Calculated properties

[HSE06] m-ZrO2, Si substituting for Zr, charge +1, spin 1/2, about C1 symmetry, nucleus: Zr with 7 O at 2.08 to 2.19 Å, 2.08 Å from the atom with the most spin (remark: the isotropic part is numerically unsure by about 3 MHz; the isotropic part lacks core polarization): ⁹¹Zr Fermi contact term A_iso = 14.4 MHz
[DD-PBE0 on HSE06 geometries] HfZrO4 (Pc, #7), Ga substituting for Hf, polar orthorhombic phase, Hf and Zr in alternate (001) planes, charge +1, spin 1, about C1 symmetry, nucleus: Zr with 7 O at 2.02 to 2.35 Å, 2.35 Å from the atom with the most spin (remark: a lower, rearranged state exists; the isotropic part is numerically unsure by about 3 MHz; the isotropic part lacks core polarization): ⁹¹Zr Fermi contact term A_iso = 4.39 MHz